We ran rev-vdW-DF2 on the reaction CoCp2* → Co(cyclo[CCHCHCHCH])(Cp)* + H* on Co/Si-terminated CoSi(100) precovered with 10.2 H per nm² (1.56 nm² cell) (remark: this method missed its lab check on clean surfaces' barriers; it binds differently on the clean surface) and found that its coverage-induced shift of the transition-state energy from its clean-surface value, both relative to the gas phase is 0.43 eV.
We ran DD-PBE0 on HSE06 geometries on the complex formed by a carbon-on-silicon antisite and fluorine on the carbon site (CSi–FC) in 4H-CSi (4H polytype, charge 0, spin 1/2, on the hexagonal site of Si and the quasi-cubic site of C, about Cs symmetry, nucleus: C with 1 C at 1.57 Å and 3 Si at 1.91 to 2.00 Å, 1.57 Å from the atom with the most spin) and found that its ¹³C Fermi contact term a is -22.3 MHz, its ¹³C anisotropic hyperfine parameter b (A∥ = a + 2b) is 0.60 MHz and its spin density integrated over the atom's Voronoi cell is 0.004 electrons.
We ran HSE06 hybrid DFT on N on O's site next to Zn on Sn's site in rutile SnO2 in P42/mnm (charge -2, spin 1/2, about C2v symmetry, nucleus: N with 1 Zn at 2.06 Å and 2 Sn at 2.08 Å, part of the defect and with the most spin) and found that its local p-channel spin population (PAW-sphere projection) is 0.587 electrons.
When perovskite BaZrO3 with 1 Mg and 1 W both substituting for Zr per 8 formula units (lowest-energy config. found, stress = 0, SG C2/m, pseudocubic a ≤ b ≤ c) is calculated with DFT (PBEsol) (remark: not checked against measurements), the a-axis lattice constant is 4.143 angstrom, the b-axis lattice constant is 4.143 angstrom, the lattice parameter c is 4.164 angstrom, the unit-cell volume per formula unit (V/Z) is 71.49 Å³, the mean angle subtended at a shared anion by adjacent octahedral cations is 173.6 deg and the largest departure of a unit-cell angle from 90° is 0.1 deg.
We ran DFT (PBEsol) on Co in Fm-3m (tensile axis ∥ [100], all other σij = 0) (remark: not checked against measurements; in PBEsol an instability sets in before the peak) and found that its critical engineering strain εc at peak tensile stress is 37.5 %.
When RuO4 adsorbed at the bare (0001) face of β-Si3N4 (not dissociated, surface concentration 0.67E14 cm-2) is calculated with r2SCAN+rVV10 (remark: not fully relaxed; the surface is metastable, as it has a lower form), the deformation energy of the surface is 3.31 eV, the energy cost of distorting the adsorbate from its free geometry to its adsorbed geometry is 5.72 eV, the interaction term of the adsorption energy, with adsorbate and surface in their deformed geometries is -15.57 eV, the nonlocal correlation contribution to the adsorption energy (dispersion) is -0.42 eV, the ΔE_ZPE on adsorption is 0.06 eV and the highest-frequency harmonic mode of the adsorbate is 1019 cm-1.
We ran HSE06 on r2SCAN geometries on an In atom (bonded to 5 O; 3.41 Å from the defect) at interstitial H (charge -1; as a hydroxyl; nearest metals Ga at 2.4 Å, In at 2.7 Å, Ga at 3.0 Å, Ga at 3.3 Å and Ga at 3.4 Å) in amorphous In-Ga-Zn-O (In:Ga:Zn = 1:4:1) (remark: such values missed their lab check, which had only other elements; a learned potential made the glass; metals trap two of the electrons, and in HSE06 such forms are almost never as stable as charge +1; includes a lasting rearrangement of the glass) and found that its ¹¹⁵In nuclear quadrupole coupling constant (C_Q) is 171 MHz.
When the etch step COF2(g) → COF (on 1 P) + F (on 1 Ga) (COF2 breaking its C-F bond) on bare (110) facet of GaP (1.25 nm² slab cell) is calculated with r2SCAN+rVV10 (remark: the adsorbed state is a chemically bound adduct; the path starts from an adduct), the ZPVE correction to the adsorption energy before reaction is 0.01 eV.
We ran r2SCAN+rVV10//rev-vdW-DF2 on Ni(111) with adsorbed Ni(CH3)Cl (remark: the same calculation in rev-vdW-DF2 missed its lab check) and found that its formation energy ΔEf with respect to solid nickel and gaseous CH4, HCl and H2 is -0.27 eV.
We ran r2SCAN meta-GGA on the complex formed by magnesium on the silicon site and a copper interstitial (Mg_Si–Cu_i) in α-quartz O2Si (lowest-energy configuration for each charge state) (remark: not checked against measurements) and found that its relaxation volume for q = -1, EF at the VBM is 28.5 Å³, its charge-state -1 relaxation volume, Fermi level pinned to the conduction band edge is 13.6 Å³, its change in formation energy per unit tensile biaxial strain in the (001) plane for charge state -1 with the Fermi level at the valence band maximum is -149 meV/%, its rate of change of the formation energy with uniaxial-stress tensile strain along [100], q = -1, Fermi energy at the valence band edge, lowest value over orientations is -94 meV/% and its max. dE_f/dε over orientations (uniaxial stress ∥ [100], tensile ε > 0, q = -1, EF = E_VBM) is -12 meV/%.
When an excess sulfur atom in a-Ti37Al27C36 (averaged over cells, tunneling neglected) is calculated with RPBE + harmonic transition-state theory on rescaled r2SCAN geometries and vibrations (remark: not checked against measurements; a site's energy may be too low, if the glass itself settled; a cell of the glass isn't fully settled; the settled glass's own saddles weren't calculated, which makes the barrier unsure; a most stable site has a host atom moved to another place, and a lower one may have been missed; mostly host atoms move at a saddle, so the prefactor is poor; the glass itself settled at a site, which makes this unsure; for H in metallic glasses such barriers are mostly above the measured ones; a learned potential made the glass; may be off by several orders of magnitude), the common logarithm of the diffusion coefficient D (m² s⁻¹) at 25 °C is -40.8, the common logarithm of the diffusion coefficient D (m² s⁻¹) at 100 °C is -33.9 and the common logarithm of the diffusion coefficient D (m² s⁻¹) at 400 °C is -21.8.
We ran r2SCAN meta-GGA on an O atom (neighbours Ga at 1.86 Å (which has 4 O), Ga at 1.90 Å (5 O), Zn at 1.96 Å (4 O); 3.1 Å from the defect) at an O vacancy holding two H (charge 0; as two H on metals; the missing O was bonded to 4 Zn; nearest metals Zn at 1.6 Å, Zn at 1.8 Å, Zn at 2.3 Å, Zn at 2.6 Å and Zn at 3.4 Å) in amorphous Ga-Zn oxide (Ga:Zn = 1:2) (remark: not checked against measurements; a learned potential made the glass; with the core hole its sign may differ) and found that its initial-state contribution to the O 1s binding energy shift from the average over O atoms in the defect-free film is -0.54 eV and its initial-state chemical shift of the O 1s XPS binding energy from the same atom's defect-free value is -0.56 eV.
We ran r2SCAN meta-GGA on osmium on the indium site (OsIn) in c-In2O3 (In site, CN = 6 (O), d_avg = 2.18 Å, M = 3 μB (q = +2), 2 μB (q = +1)) (remark: such values missed their lab check) and found that its Franck–Condon energy EFC in final charge state +2, from the ground-state geometry of initial charge state +1 is 0.65 eV, its Huang–Rhys factor in charge state +2, starting from the geometry of charge state +1 is 13, its 1D effective phonon energy ħΩ, charge +2, +2/+1 CCD is 43 meV and its 1D effective phonon energy ħΩ, charge +1, +2/+1 CCD is 40 meV.
We ran ωB97M-V/SMD//B3LYP-D4 on the Zn-O bond-breaking step in the etching of In, Ga, Zn or Sn oxide (e.g. IGZO or ITO, modeled by the Zn(OH)(H2O)2-OSn(OH)3 cluster) by aqueous HF2⁻ (1 M etchant, 3 more waters treated explicitly, bond from the metal to the incoming group forms first) (remark: this method missed its lab check; the metal has fewer neighbors than in many solids, so may react far more easily than its film; the metal may hold too few waters; ωB97M-V's barriers on metals are below measured ones; forms with a further bridge, which can be much lower, were left out) and found that its gas-phase electronic term ΔE‡_gas of the Gibbs energy of activation at 25 °C is 49.5 kJ mol⁻¹, its solvation contribution to the Gibbs free energy of activation (implicit solvent, 25 °C) is -15.8 kJ mol⁻¹, its zero-point vibrational energy (ZPVE) contribution to the Gibbs energy of activation at 25 °C is 1.5 kJ mol⁻¹, its thermal enthalpy term in the activation free energy at 25 °C is -4.0 kJ mol⁻¹ and its −TΔS contribution to ΔG‡ at 25 °C is 8.2 kJ mol⁻¹.
We ran rev-vdW-DF2 on the splitting of adsorbed cyclo[CH(SiI3)CHCHCHCH] into surface-bound cyclopentadienyl and SiI3 on the silicon-terminated (210) face of HfSi (lattice constants b < c < a) (remark: it probably has a faster way to split; further bonds break past the saddle) and found that its Si–C distance in the transition state, breaking bond is 2.66 angstrom, its imaginary frequency of the transition state (magnitude, rigid slab) is 154 cm-1, its q_Bader(ads) at the TS is -1.22 e and its zero-point energy correction to the forward activation energy is -0.04 eV.
We ran r2SCAN+rVV10//rev-vdW-DF2 on SiH4 adsorbed on F-precovered (17.7 nm⁻²) Si-terminated Mo3Si(110) (slab cell with a surface area of 1.35 nm²) (remark: the same calculation in rev-vdW-DF2 missed its lab check on clean surfaces; the surface itself rearranges; it may split as it lands) and found that its adsorption energy E_ads (negative = bound) is -0.19 eV.
When the recoil ejection of MoF from the surface of clean Mo(100) surface after addition of 2.5 F/nm² (single trajectory, E_recoil = 7.908 eV, whole-group kick of MoF (shared ligands counted) outward along the surface normal, 9 Mo-Mo + 1 F-Mo anchoring bonds, Mo depth 1.67 Å below the highest atom, 0.79 nm² cell at 0 K) is calculated with r2SCAN molecular dynamics, the vertical displacement of MoF at 15.34 fs is 0.54 angstrom, the vertical displacement of MoF at 31.86 fs is 1.05 angstrom, the vertical displacement of MoF at 50.37 fs is 1.54 angstrom, the vertical displacement of MoF at 73.57 fs is 2.06 angstrom, the vertical displacement of MoF at 96.45 fs is 2.51 angstrom and the vertical displacement of MoF at 128.17 fs is 3.02 angstrom.
We ran r2SCAN with semicore states on an O atom (bonded to 3 Ga at 1.86 to 2.00 Å) in amorphous oxide of In and Ga in the atomic ratio 1:2 (pristine structure from quench run 6) (remark: such values missed their lab check; a learned potential made the glass) and found that its C_Q(¹⁷O) is 5.58 MHz.
When the reaction ZrF* + H* → Zr* + HF* on Al-terminated D023-ZrAl3(110) is calculated with rev-vdW-DF2 (remark: this method missed its lab check; the saddle is only one stage's, and another may be higher; DFT didn't follow the whole path), the Ea relative to separately adsorbed reactants is 2.60 eV.
When the fourth intermediate in the aqueous cleavage of the W-O bond of WO2(OH)-OWO2OH (a cluster model of WO3) by H2O2 (keeping its O-O bond) (3 further explicit waters, etchant at 1 mol/L, a path on which the metal first binds the new group; at this point: with the bond whole and a new group other than water on the metal) is calculated with B3LYP-D4/C-PCM, the W(central)–O(leaving) bond length is 2.353 angstrom.
We ran HSE06 on r2SCAN geometries on heavily beryllium-doped GaAlAs2 (P-4m2) with 12.5% gallium-site substitution (1.4×10²¹ cm⁻³) (ordered alloy, neutral dopants in a periodic supercell, undoped r2SCAN lattice parameters, without SOC) (remark: this method missed its lab check) and found that its optical (conductivity) effective mass of holes in the c direction (undoped host, RBA, same carrier density) is 0.493 m₀ and its optical mass m*_opt normal to c (undoped host, rigid bands, same hole concentration) is 0.495 m₀.
We ran HSE06 hybrid DFT on a vacant O site with H introduced at the defect near the boundary between SiO2 and (001)-oriented Si (z = 5.3 Å into amorphous SiO2, with z = 0 at interface 1) (remark: one site in one model; shallow levels aren't counted) and found that its stable charge state at the Si VBM is 1 e and its stable charge state at the Si CBM is 0.00 e.
We ran HSE06 hybrid DFT on the complex formed by hafnium on the yttrium site and a hydrogen interstitial (Hf_Y–H_i) in bixbyite O3Y2 (charge -1, spin 1/2, on the Y site with 6 O at a mean 2.28 Å, about C1 symmetry, nucleus: Hf with 6 O at 2.06 to 2.14 Å, part of the defect, 3.52 Å from the atom with the most spin) (remark: hardly checked against measurements for such a metal; the isotropic part lacks core polarization) and found that its smallest-magnitude principal value of the ¹⁷⁷Hf hyperfine tensor is 13.2 MHz, its ¹⁷⁷Hf principal hyperfine coupling constant (middle by magnitude) is 13.3 MHz and its principal component of A(¹⁷⁷Hf) with the largest absolute value is 13.8 MHz.
When SiH2(NHtBu)2 adsorbed on Si(110), with one H on each top Si atom (coverage 0.60 per nm², intact) is calculated with rev-vdW-DF2//r2SCAN+rVV10 (remark: not checked against measurements), the adsorption energy (negative if bound) is -0.52 eV.